First-principles data

Mo1 O6 W1 (Pm), 2D sheet, 1-layer-thick film by r²SCAN+rVV10 => mean distance to the nearest neighbour 1.776 Å, height between the outermost atoms 6.336 Å, lattice constant a 3.704 Å, lattice constant b 3.811 Å